Computed values

Within r2SCAN meta-GGA, an O atom (neighbours Ga at 1.85 Å (which has 4 O), Zn at 2.05 Å (4 O), Zn at 2.13 Å (5 O), In at 2.15 Å (5 O); 3.01 Å from the defect) at an O vacancy (charge 0; the missing O was bonded to 1 In, 1 Ga and 1 Zn; nearest metals Ga at 1.8 Å, In at 2.1 Å, Zn at 2.4 Å, Ga at 2.8 Å and Ga at 3.2 Å) in InGaZnO₄ in the amorphous state (remark: such values missed their lab check; a learned potential made the glass; it may ionize in a larger cell) is found to have a quadrupole coupling C_Q of ¹⁷O of -2.97 MHz and a field-gradient asymmetry η of 0.27.
An O atom (bonded to 2 In and 2 Zn; 2.92 Å from the defect) at an O vacancy holding two H (charge +2; as one H on metal and a hydroxyl; the missing O was bonded to 1 In and 3 Zn; nearest metals Zn at 1.8 Å, In at 2.0 Å, Zn at 2.4 Å, Zn at 2.4 Å and In at 3.6 Å) in amorphous indium gallium zinc oxide with an atomic ratio of In:Ga:Zn = 5:1:6 was studied in LAK on r2SCAN geometries (remark: such values missed their lab check; a learned potential made the glass; includes a lasting rearrangement of the glass; the sign means little, as η is near 1), where its quadrupole coupling C_Q of ¹⁷O equals 1.46 MHz.
An O atom (bonded to 1 In and 3 Zn at 1.91 to 2.24 Å) in amorphous indium-zinc oxide (1:3 In:Zn) (no defects, quench #3) was studied in r2SCAN with semicore states (remark: such values missed their lab check; a learned potential made the glass), where its quadrupole coupling C_Q of ¹⁷O equals 2.11 MHz.
Within HSE06 on r2SCAN geometries, an O atom (bonded to 1 Ga and 3 Zn; to 1 Ga and 2 Zn without the defect; 3.02 Å from the defect) at an O vacancy (charge 0; the missing O was bonded to 3 Ga; nearest metals Ga at 1.5 Å, Ga at 1.7 Å, Ga at 2.7 Å, Zn at 3.1 Å and Zn at 3.2 Å) in amorphous Ga-Zn oxide (Ga:Zn = 1:1) (remark: such values missed their lab check; a learned potential made the glass) is found to have a quadrupole coupling C_Q of ¹⁷O of -2.67 MHz.